Calculated properties

According to r²SCAN, Mo2FeRu2Si in P-6m2, No. 187 has a magnetic moment of 0.00 μB/atom.
According to r2SCAN+U, Fe4O5 in Cmcm, No. 63 has a shear modulus of 65 GPa and a Young's modulus of 176 GPa.